crystal & symmetry & theory & CIE 1976 lightness & a* value & yellowness (b*) & metric chroma C*_ab \\
\hline
LaNiCuIn2 & P4/nmm, no. 129 & DFT (r2SCAN) & 78 & -4 & 5 & 6 \\